Calculated properties

ferroelectric orthorhombic HfO2, (F_O–Ti_Hf) defect complex, charge -1, spin 1, on the O site with 3 Hf at a mean 2.10 Å, about C1 symmetry, nucleus: O with 3 Hf at 2.10 to 2.16 Å and 1 Ti at 2.16 Å, 2.16 Å from the atom with the most spin by HSE06 (remark: the electron may be partly the host's own) => principal ¹⁷O hyperfine value (smallest in size) 1.47 MHz, principal ¹⁷O hyperfine value (middle in size) 2.18 MHz, principal ¹⁷O hyperfine value (largest in size) 3.48 MHz, core-polarization part of the isotropic ¹⁷O hyperfine coupling 0.31 MHz
cubic Y2O3, (Al_Y–Vac_O) defect complex, charge +1, spin 1/2, on the Y site with 6 O at a mean 2.28 Å, about C1 symmetry, nucleus: O with 1 Al at 1.87 Å and 3 Y at 2.37 to 2.53 Å, 2.37 Å from the atom with the most spin by HSE06 => principal ¹⁷O hyperfine value (smallest in size) -12.3 MHz, principal ¹⁷O hyperfine value (middle in size) -12.6 MHz, principal ¹⁷O hyperfine value (largest in size) -19.1 MHz, core-polarization part of the isotropic ¹⁷O hyperfine coupling 1.31 MHz
hafnon (HfSiO4), (F_O–Y_Hf) defect complex, charge -1, spin 1/2, about Cs symmetry, nucleus: O with 1 Si at 1.64 Å and 2 Hf at 2.08 to 2.28 Å, 1.64 Å from the atom with the most spin, mean of 2 alike by HSE06 (remark: this charge is never the stable one) => principal ¹⁷O hyperfine value (smallest in size) -48.8 MHz, principal ¹⁷O hyperfine value (middle in size) -49.2 MHz, principal ¹⁷O hyperfine value (largest in size) -74.7 MHz, core-polarization part of the isotropic ¹⁷O hyperfine coupling 5.88 MHz
zircon (ZrSiO4), (La_Zr–N_O) defect complex, charge +1, spin 1/2, about C1 symmetry, nucleus: O with 1 Si at 1.61 Å, 1 Zr at 2.17 Å and 1 La at 2.29 Å, 4.84 Å from the atom with the most spin by HSE06 (remark: a lower, rearranged state exists) => principal ¹⁷O hyperfine value (smallest in size) -2.91 MHz, principal ¹⁷O hyperfine value (middle in size) -2.94 MHz, principal ¹⁷O hyperfine value (largest in size) -5.94 MHz, core-polarization part of the isotropic ¹⁷O hyperfine coupling 0.74 MHz
hexagonal La2O3 in P-3m1, (Hf_La–Hf_La) defect complex, charge -1, spin 1/2, about C1 symmetry, nucleus: O with 4 La at 2.32 to 2.39 Å, 4.5 Å from the atom with the most spin by HSE06 (remark: this charge is never the stable one; the cell is far too small for this state) => principal ¹⁷O hyperfine value (smallest in size) 1.20 MHz, principal ¹⁷O hyperfine value (middle in size) 1.31 MHz, principal ¹⁷O hyperfine value (largest in size) -9.73 MHz, core-polarization part of the isotropic ¹⁷O hyperfine coupling 2.60 MHz
monoclinic ZrO2 in P21/c, (Mg_Zr–Ti_Zr) defect complex, charge -1, spin 1/2, about C1 symmetry, nucleus: O with 3 Zr at 2.03 to 2.18 Å, 2.93 Å from the atom with the most spin by HSE06 (remark: this charge is never the stable one) => principal ¹⁷O hyperfine value (smallest in size) 0.28 MHz, principal ¹⁷O hyperfine value (middle in size) 0.61 MHz, principal ¹⁷O hyperfine value (largest in size) -11.7 MHz, core-polarization part of the isotropic ¹⁷O hyperfine coupling 3.30 MHz
alpha-Al2O3 in R-3c, F on O's site next to Ge on Al's site, charge +1, spin 1/2, about C1 symmetry, nucleus: O with 3 Al at 1.85 to 1.98 Å and 1 Ge at 2.13 Å, 2.13 Å from the atom with the most spin by HSE06 (remark: this charge is never the stable one) => principal ¹⁷O hyperfine value (smallest in size) -56.5 MHz, principal ¹⁷O hyperfine value (middle in size) -56.6 MHz, principal ¹⁷O hyperfine value (largest in size) -100 MHz, core-polarization part of the isotropic ¹⁷O hyperfine coupling 11.1 MHz
B1 MgO, Os_Mg, charge +1, spin 1/2, about D4h symmetry, nucleus: O with 1 Os at 2.07 Å and 5 Mg at 2.13 to 2.16 Å, 2.07 Å from the atom with the most spin, mean of 4 alike by HSE06 => principal ¹⁷O hyperfine value (smallest in size) 4.82 MHz, principal ¹⁷O hyperfine value (middle in size) 6.96 MHz, principal ¹⁷O hyperfine value (largest in size) -20.3 MHz, core-polarization part of the isotropic ¹⁷O hyperfine coupling 5.43 MHz
c-In2O3, (N_O–Ti_In) defect complex, charge +1, spin 1/2, on the In site with 6 O at a mean 2.19 Å, about C1 symmetry, nucleus: O with 4 In at 2.14 to 2.23 Å, 2.87 Å from the atom with the most spin by HSE06 (remark: this charge is never the stable one) => principal ¹⁷O hyperfine value (smallest in size) -2.21 MHz, principal ¹⁷O hyperfine value (middle in size) -2.48 MHz, principal ¹⁷O hyperfine value (largest in size) -17.5 MHz, core-polarization part of the isotropic ¹⁷O hyperfine coupling 4.01 MHz
ordered Hf0.5Zr0.5O2 in Pc, S_O, polar orthorhombic phase, Hf and Zr in alternate (001) planes, charge +3, spin 1/2, on the O site with 2 Hf and 1 Zr at a mean 2.11 Å, about C1 symmetry, nucleus: O with 2 Hf at 2.01 to 2.14 Å and 2 Zr at 2.23 to 2.33 Å, 4.15 Å from the atom with the most spin by HSE06 (remark: this charge is never the stable one) => principal ¹⁷O hyperfine value (smallest in size) -1.35 MHz, principal ¹⁷O hyperfine value (middle in size) -1.37 MHz, principal ¹⁷O hyperfine value (largest in size) -10.2 MHz, core-polarization part of the isotropic ¹⁷O hyperfine coupling 2.34 MHz
beta-Ga2O3 in C2/m, Ir on Ga's site, charge +2, spin 1, on the Ga site with 6 O at a mean 2.00 Å, about Cs symmetry, nucleus: O with 1 Ir at 1.93 Å and 3 Ga at 1.94 to 2.22 Å, 1.93 Å from the atom with the most spin by HSE06 => principal ¹⁷O hyperfine value (smallest in size) -6.44 MHz, principal ¹⁷O hyperfine value (middle in size) 6.76 MHz, principal ¹⁷O hyperfine value (largest in size) -10.4 MHz, core-polarization part of the isotropic ¹⁷O hyperfine coupling 6.11 MHz
tetragonal SrTiO3 in I4/mcm, Os on Ti's site, charge 0, spin 1, about C1 symmetry, nucleus: O with 1 Os at 1.94 Å, 1 Ti at 2.00 Å and 3 Sr at 2.68 to 2.78 Å, 1.94 Å from the atom with the most spin by HSE06 (remark: some of the distortion may be the host's own) => principal ¹⁷O hyperfine value (smallest in size) 8.66 MHz, principal ¹⁷O hyperfine value (middle in size) -9.36 MHz, principal ¹⁷O hyperfine value (largest in size) -10.3 MHz, core-polarization part of the isotropic ¹⁷O hyperfine coupling 9.13 MHz
low quartz (SiO2), (C_Si–Na_i) defect complex, charge 0, spin 1/2, about C1 symmetry, nucleus: O with 1 C at 1.38 Å, 1 Si at 1.65 Å and 1 Na at 2.28 Å, 1.38 Å from the atom with the most spin by HSE06 => principal ¹⁷O hyperfine value (smallest in size) 2.84 MHz, principal ¹⁷O hyperfine value (middle in size) 3.29 MHz, principal ¹⁷O hyperfine value (largest in size) -42.4 MHz, core-polarization part of the isotropic ¹⁷O hyperfine coupling 10.7 MHz
α-quartz GeO2 in P3121, (F_O–Si_Ge) defect complex, charge 0, spin 1/2, about C1 symmetry, nucleus: O with 2 Ge at 1.73 to 1.78 Å, 1.78 Å from the atom with the most spin by HSE06 (remark: this charge is never the stable one) => principal ¹⁷O hyperfine value (smallest in size) -75.0 MHz, principal ¹⁷O hyperfine value (middle in size) -75.9 MHz, principal ¹⁷O hyperfine value (largest in size) -120 MHz, core-polarization part of the isotropic ¹⁷O hyperfine coupling 10.5 MHz